Computed values

## ordered GeTe0.8S0.2 [Imm2, #44]
HSE06 hybrid DFT results
theoretical E_gap: 0.55 eV

## RbAg3Cu4Al8Te16 [I-4, #82]
HSEsol results
theoretical E_gap: 1.99 eV

## Li3YPt2 [C2/m, #12], (100) facet
r2SCAN meta-GGA results
vacuum work function: 3.26 eV

## CuGeAsSe [R3m, #160], (0001) facet
r2SCAN+rVV10 results
γ_surf: 0.51 J/m2

## ScHI2 [P63/mmc, #194], (0001) facet
band alignment (HSE06, as a correction to r2SCAN+rVV10) results
HER driving force of conduction-band electrons at pH 7 from HSE06: 1.06 eV
depth of the valence band edge below the water oxidation level at pH 7 with the HSE06 hybrid functional: 0.51 eV
lesser of the H₂ and O₂ evolution margins in neutral water at the lowest-energy facet with the HSE06 hybrid functional: 0.51 eV

## U2NiC3 [Pnma, #62]
r2SCAN meta-GGA results
enthalpy of formation: -0.26 eV per atom

## MoBe12 [I4/mmm, #139], (101) facet
RPBE results
energy of adsorption of CO (GGA-RPBE): -1.81 eV

## ScCuGe [P-62m]
r2SCAN+rVV10 results
incompressibility: 117 GPa

## Bi3O2Se3 [I4/mmm], interstitial C
r2SCAN+rVV10, against HSE06's band edges results
deepest defect level measured from the nearest band edge: 0.17 eV

## Na3BiO4 [P2/c, #13], (10-1) facet
band alignment in G0W0 (on r2SCAN's bands) results
IP (G0W0): 6.82 eV
G0W0 electron affinity: 3.52 eV
CBM energy above the H⁺/H₂ redox level at pH 7 (G₀W₀): 0.51 eV
hole driving force for water oxidation (G0W0, pH 7): 1.57 eV
limiting driving force for water splitting at pH 7 on the most stable surface (G0W0): 0.51 eV

## AgGaTeSe [I212121]
r2SCAN meta-GGA results
incompressibility: 50 GPa

## PbPtSe [P213, #198]
r2SCAN meta-GGA results
mass per unit volume: 12.00 g/cm³
decomposition energy (negative if stable): 22 meV per atom
E_coh: 4.12 eV per atom

## FeTeSe [P213, #198]
r2SCAN+rVV10 results
shear modulus μ: 95 GPa
tensile modulus: 223 GPa

## MgMn2Mo3O12 [P2/c, #13], elements: metals
r2SCAN+U results
lowest antisite pair formation energy: -0.01 eV

## silver tetrathioarsenate [I-42m, #121]
r2SCAN meta-GGA results
enthalpy of formation: -0.14 eV per atom

## Y2Ru3Ge5 [Ibam, #72], (101) facet
r2SCAN meta-GGA results
non-dissociative H2 adsorption energy with the r2SCAN functional: -0.21 eV

## Mg2VN3 [Cc, #9]
r2SCAN meta-GGA results
incompressibility: 144 GPa

## Ga4TiO8 [C2/m, #12], face: (1 1 3)
r2SCAN meta-GGA results
⟨γ⟩_Wulff: 1.17 J/m2
surface area fraction of the dominant form on the equilibrium crystal shape: 35 %
flatness of the equilibrium crystal shape: 1.401
degree of elongation of the equilibrium particle shape: 1.04
sphericity of the Wulff shape: 0.89
energy of formation of a 5 nm nanocrystal: -2.257 eV per atom

## Bi11In20WSe48 [P1, #1]
r2SCAN+rVV10 results
mass per unit volume: 6.28 g/cm³
decomposition energy (negative if stable): 111 meV per atom
E_coh: 3.22 eV per atom
DOS at the Fermi level: 0.00 per eV per atom

## LiSn2Se3 [Immm, #71]
r2SCAN+rVV10 results
mass per unit volume: 5.61 g/cm³
decomposition energy (negative if stable): 25 meV per atom
E_coh: 3.46 eV per atom
DOS at the Fermi level: 0.35 per eV per atom

## Zr2Nb2Pt [I4/mmm, #139]
r2SCAN+rVV10 results
net magnetic moment μ: 0.00 Bohr magnetons per atom

## CuAl8 [I4/mmm]
r2SCAN meta-GGA results
shear modulus μ: 52 GPa
tensile modulus: 132 GPa

## NaTa3O8 [Ibam, #72], (011) facet
r2SCAN meta-GGA results
non-dissociative H2 adsorption energy with the r2SCAN functional: -0.10 eV

## Tl2ZrBr6 [R-3, #148]
r2SCAN+rVV10 results
V/N: 31.7 A^3/atom

## Zn32O16TeSe15 [I-4, #82], (100) facet
r2SCAN meta-GGA results
γ_surf: 1.39 J/m2

## lutetium hafnate [C2/m, #12]
r2SCAN meta-GGA results
incompressibility: 119 GPa

## KRu2Sb2 [I4/mmm, #139]
r2SCAN+rVV10 results
theoretical E_gap: 0.00 eV

## CoNiSi4 [P4/mmm, #123], Cl_i defect
r2SCAN meta-GGA results
effective volume of one added chlorine atom: 24.8 Å³
M_tot(host cell + one Cl atom) − M_tot(host cell): 0.00 Bohr magnetons

## Zr3Ge [P42/n, #86]
r2SCAN meta-GGA results
incompressibility: 116 GPa

## cubic Laves phase CaAl2
r2SCAN meta-GGA results
theoretical E_gap: 0.00 eV

## Pt7Ag [Fm-3m, #225], neutral V_Pt defect
r2SCAN with the RPA's correction results
platinum vacancy energy E_vac with the random-phase approximation (RPA) correction: 1.26 eV

## ScIn3S6 [R3, #146], neutral V_Sc defect, μ_Sc at the Sc-rich limit
r2SCAN+rVV10 results
formation energy E_f: 8.03 eV